| compound | space group | case | functional | remark | result |
|---|---|---|---|---|---|
| orthorhombic Ba1 Nb2 O6 | #55 | oxygen 1s core state, reference: IrO2, in space group 136 | r²SCAN | - | binding energy from the valence band top 527.90 eV; binding energy shift -2.10 eV; initial state part of the shift -3.30 eV; screening part of the shift 1.21 eV |
| monoclinic O6 Se1 Sr3 | #14 | - | r²SCAN | without LO-TO splitting | top optical phonon 715 cm⁻¹ |
| tetragonal Ag1 In5 S4 Se4 | #111 | - | HSE06 + spin-orbit coupling | - | undoped Seebeck coefficient with scattering by density of states (900 K) -634 μV/K |
| half-Heusler YPdSb | - | conduction-band electrons | r2SCAN + spin-orbit coupling | The undoped crystal's own electrons and holes change the coefficient by 10 μV/K or more up to 10¹⁸ per cm³ at 300 K, up to 10²⁰ at 600 K and up to 10²⁰ at 900 K, and the second set's often at heavier doping and lower temperature too. Those values, of which some even have their sign reversed, hang on the gap, and on giving electrons and holes the same relaxation time. HSE06 gives these bands a gap of 0.34 eV | Seebeck coefficient at 900 K (doping 1e+18 per cm³) 16 μV/K; Seebeck coefficient at 900 K (doping 1e+19 per cm³) -19 μV/K; Seebeck coefficient at 900 K (doping 1e+20 per cm³) -223 μV/K; Seebeck coefficient at 900 K (doping 1e+21 per cm³) -134 μV/K |
| tetragonal La2 Mo3 O12 | #113 | - | r²SCAN | without LO-TO splitting | top optical phonon 976 cm⁻¹ |
| monoclinic Ca2 O4 Si1 | #14 | - | r²SCAN | - | vibrational free energy (50 K) 76 meV/atom; vibrational free energy (100 K) 75 meV/atom; vibrational free energy (200 K) 67 meV/atom; vibrational free energy (298 K) 53 meV/atom; vibrational free energy (600 K) -27 meV/atom; vibrational free energy (1000 K) -186 meV/atom |
| hexagonal Ga1 Na3 P4 Sr3 | #186 | - | r2SCAN and r2SCAN+rVV10 | - | highest polar longitudinal frequency 329 cm-1 |
| TaOBr3 | C2/m | at 300 K | r2SCAN+rVV10 | - | lattice thermal conductivity within one 100 nm grain (a) 0.44 W/(m K); lattice thermal conductivity within one 100 nm grain (b) 7.0 W/(m K); lattice thermal conductivity within one 100 nm grain (c) 0.39 W/(m K) |